At the r²SCAN level, MnFeZnN (R3m) shows a minimum iron–nitrogen bond distance d_min of 1.99 Å, a minimum manganese–nitrogen bond distance d_min of 2.01 Å and a minimum iron–zinc bond distance d_min of 2.68 Å.
At the r²SCAN level, Ti4N (Cmmm) shows a minimum titanium–nitrogen bond distance d_min of 2.06 Å.
At the r²SCAN level, SrCaAl4 (F-43m) shows an Al–Al nearest-neighbor distance of 2.87 Å, a minimum calcium–aluminum bond distance d_min of 3.37 Å and a minimum strontium–aluminum bond distance d_min of 3.37 Å.
According to r²SCAN, Yb4O4Se3 (C2/m) has a minimum ytterbium–oxygen bond distance d_min of 2.20 Å and a Se–Se nearest-neighbor distance of 2.69 Å.
At the r²SCAN level, Y4ZnAl3 (Imm2) shows an Al–Al nearest-neighbor distance of 2.60 Å, a minimum zinc–aluminum bond distance d_min of 2.70 Å, a minimum yttrium–aluminum bond distance d_min of 3.09 Å and a minimum yttrium–zinc bond distance d_min of 3.11 Å.
At the r²SCAN level, Hf4IrCu (Cmmm) shows a minimum hafnium–copper bond distance d_min of 2.82 Å and a minimum hafnium–iridium bond distance d_min of 2.82 Å.
At the r²SCAN+rVV10 level, In2GaF5 (I4mm) shows a minimum gallium–fluorine bond distance d_min of 1.79 Å and a minimum indium–fluorine bond distance d_min of 2.54 Å.
According to r²SCAN, LaAu2Sb (Pmmn) has a minimum gold–antimony bond distance d_min of 2.86 Å and a minimum lanthanum–gold bond distance d_min of 3.15 Å.
According to r²SCAN+U, Co6OF11 (Cm) has a minimum cobalt–oxygen bond distance d_min of 1.74 Å and a minimum cobalt–fluorine bond distance d_min of 1.98 Å.
According to r²SCAN, MnIrZn2 (I4/mmm) has a minimum iridium–zinc bond distance d_min of 2.69 Å and a minimum manganese–zinc bond distance d_min of 2.69 Å.
According to r²SCAN, Ca4PrO(BO3)3 (Cm) has a minimum boron–oxygen bond distance d_min of 1.37 Å, a minimum calcium–oxygen bond distance d_min of 2.29 Å and a minimum praseodymium–oxygen bond distance d_min of 2.31 Å.
At the r²SCAN level, Pm2GaSbO7 (Imma) shows a minimum antimony–oxygen bond distance d_min of 1.98 Å, a minimum gallium–oxygen bond distance d_min of 2.00 Å and a minimum promethium–oxygen bond distance d_min of 2.23 Å.
At the r²SCAN level, Sr2Ir3PtAs4 (P-4m2) shows a minimum iridium–arsenic bond distance d_min of 2.47 Å, a minimum platinum–arsenic bond distance d_min of 2.58 Å and a minimum strontium–arsenic bond distance d_min of 3.25 Å.
According to r²SCAN+U+rVV10, ScCrCl6 (C2) has a minimum chromium–chlorine bond distance d_min of 2.36 Å and a minimum scandium–chlorine bond distance d_min of 2.48 Å.
According to r²SCAN, Zn4Ta2O9 (Pbcn) has a minimum tantalum–oxygen bond distance d_min of 1.85 Å and a minimum zinc–oxygen bond distance d_min of 1.98 Å.
At the r²SCAN level, NaAg(NO2)2 (Fdd2) shows a minimum nitrogen–oxygen bond distance d_min of 1.25 Å, a minimum silver–nitrogen bond distance d_min of 2.21 Å and a minimum sodium–oxygen bond distance d_min of 2.41 Å.